Calculated properties

Crystal  Symmetry  Case  Functional  Result
triclinic Cu5SbAsO10  P1  -  PBEsol  density of states within about 0.4 eV of the Fermi level 0.361 states/eV per atom; spin polarisation near the Fermi level -21.99 %; largest spin moment on one atom 0.527 μB
monoclinic WMo6  C2/m  (110) face, 13.0 Å thick  EAM (force field)  surface energy 2.43 J/m²